Computed values

Calculations on VNbO4 [Cmmm, no. 65] with DFT-PBE yield a near-Fermi-level density of states (DOS, window half-width ≈ 0.2 eV) of 0.576 states/eV per atom, an electron spin polarization in an energy window around E_F of 84.51 % and a highest spin moment of any atom of 1.301 μ_B.

With DFT-PBEsol, we obtain for EuCdZnP2 [P3m1, no. 156] ((11-20) biaxial strain, ε_∥ = +3%, ε_⊥ = 0) (remark: doubtful) a near-Fermi-level density of states (DOS, window half-width ≈ 0.2 eV) of 0.350 states/eV per atom and an electron spin polarization in an energy window around E_F of 85.21 %.

Calculations on Ta6FeNi [Pm-3, no. 200] with DFT-PBE yield a near-Fermi-level density of states (DOS, window half-width ≈ 0.2 eV) of 0.719 states/eV per atom.

Calculations on Nb2RhCoAl4 [R-3m, no. 166] (at a pressure of 12 GPa) with WC (remark: doubtful) yield a near-Fermi-level density of states (DOS, window half-width ≈ 0.2 eV) of 0.522 states/eV per atom and an electron spin polarization in an energy window around E_F of 12.31 %.

With DFT-PBEsol, we obtain for calcium digermanide (CaGe2) [I4/mmm, no. 139] a near-Fermi-level density of states (DOS, window half-width ≈ 0.2 eV) of 0.421 states/eV per atom, a mean magnitude of the group velocity on the Fermi surface of 8.947 10⁵ m/s, a shear modulus (VRH average) of 20.07 GPa, a VRH Young's modulus of 53.76 GPa, a ΔE (vs. R-3m phase) of 162.8 meV atom⁻¹ and a Hill-averaged Poisson ratio of 0.339.

With DFT-PBE, we obtain for Mn3FeGe4 [R3, no. 146] a near-Fermi-level density of states (DOS, window half-width ≈ 0.2 eV) of 0.523 states/eV per atom, an electron spin polarization in an energy window around E_F of -51.97 % and a highest spin moment of any atom of 2.045 μ_B.

Calculations on TaVN2 [P-6m2, no. 187] ((0001) biaxial strain, ε_∥ = +2%, ε_⊥ = 0) with DFT (LDA) yield a near-Fermi-level density of states (DOS, window half-width ≈ 0.2 eV) of 0.140 states/eV per atom.

With DFT-PBEsol, we obtain for Au3Cu4 [Imm2, no. 44] ((001) biaxial strain, ε_∥ = +2%, ε_⊥ = 0) a near-Fermi-level density of states (DOS, window half-width ≈ 0.2 eV) of 0.286 states/eV per atom and an elastic strain energy of 9.652 meV atom⁻¹.

With DFT-PBEsol, we obtain for CoPt2Ni2Si4 [P3m1, no. 156] a near-Fermi-level density of states (DOS, window half-width ≈ 0.2 eV) of 0.480 states/eV per atom.

With vdW-DF-C09, we obtain for MgPd6Au [P4/mmm] (+1.5% biaxial strain in the (110) plane) a near-Fermi-level density of states (DOS, window half-width ≈ 0.2 eV) of 0.999 states/eV per atom.

Calculations on TiNbMo2 [Imm2] with DFT (r2SCAN) yield a near-Fermi-level density of states (DOS, window half-width ≈ 0.2 eV) of 0.800 states/eV per atom.

With DFT-PBEsol, we obtain for β-Ti3Au [Pm-3n] (+2% biaxial strain in the (001) plane, other dimensions held) a near-Fermi-level density of states (DOS, window half-width ≈ 0.2 eV) of 1.011 states/eV per atom, an elastic strain energy of 12.75 meV atom⁻¹ and an average in-plane normal stress (+ tensile, − compressive) of 6.611 GPa.